First-principles data

[r2SCAN+rVV10] tetragonal Cs2PtF5 in P4/mmm, No. 123 (remark: doubtful: it includes the strain energy of another functional's geometry): formation energy from the elements = -2.34 eV atom⁻¹
[r²SCAN] trigonal Ba6NiZn in P-31c, No. 163: formation energy from the elements = 0.01 eV atom⁻¹
[PET-OMat-S (machine-learned potential)] Mn3Co3Pt2Ni2 in P4mm: formation energy from the elements = -0.07 eV atom⁻¹
[LAK] tetragonal RhPd4Zn5 in P4/mmm, No. 123 (remark: doubtful: it includes the strain energy of another functional's geometry): formation energy from the elements = -0.51 eV atom⁻¹
[SCAN] tetragonal MnPdNiGa in I-4m2, No. 119 (remark: doubtful: it includes the strain energy of another functional's geometry): formation energy from the elements = -0.47 eV atom⁻¹
[r2SCAN+D3(BJ)] trigonal TaW3S5Te3 in P3m1, No. 156: formation energy from the elements = -0.66 eV atom⁻¹
[GGA-PBEsol] Zn2Ge2Sb3P in C2: formation energy from the elements = -0.01 eV atom⁻¹
[TM] tetragonal MgMnCu2N in P4/mmm, No. 123: formation energy from the elements = 0.07 eV atom⁻¹
[SCAN] hexagonal TaPt5 in P-62m, No. 189 (remark: doubtful: it includes the strain energy of another functional's geometry): formation energy from the elements = -0.53 eV atom⁻¹
[r²SCAN] orthorhombic Ni3Mn3Ga2 in Pmmm, No. 47 (remark: not the ground state; doubtful): formation energy from the elements = -0.29 eV atom⁻¹
[GGA-PBEsol] cubic CsBaH3 in Pm-3m, No. 221: formation energy from the elements = -0.31 eV atom⁻¹
[SevenNet-l3i5 (machine-learned potential)] tetragonal Mn4Fe3Ni in P-4m2, No. 115: formation energy from the elements = -0.01 eV atom⁻¹
[DFT-LDA] rhombohedral CsRhSe2 in R-3m, No. 166: formation energy from the elements = -0.79 eV atom⁻¹
[GGA-PBEsol] monoclinic Cu8Ti3 in C2/m, No. 12: formation energy from the elements = -0.06 eV atom⁻¹
[MS2] trigonal CrRhGa in P3m1, No. 156 (remark: doubtful: it includes the strain energy of another functional's geometry): formation energy from the elements = -0.27 eV atom⁻¹
[DFT-LDA] hexagonal Pt7Pd2 in P-62m, No. 189 (remark: doubtful: it includes the strain energy of another functional's geometry): formation energy from the elements = 0.09 eV atom⁻¹